DFT results

With r2SCAN+rVV10, we obtain for As1 Rh2 Te1 [P4mm] a N(EF) including spin-orbit coupling of 0.32 per eV per atom.

Calculations on the (110) surface of Ta2As [Pnnm] (ending in Ta2As over Ta) with DFT (r2SCAN) yield an E_vac − EF of 4.46 eV.

Calculations on the (11-20) facet of B2 Co3 Zr1 [R-3m] (B-terminated, with 2 B beneath and, on the other side, Zr3Co3-terminated, with B beneath) with DFT (r2SCAN) yield a γ_avg of 2.90 J m-2 and a mean direction-averaged surface stress (tensile positive) of 1.3 N/m.

With RPA+ on HSE06's orbitals, we obtain for Li migration by the interstitial mechanism in LaAlO3 (rhombohedral, charge +1) (remark: this method missed its lab check) a 3D migration barrier of 0.65 eV.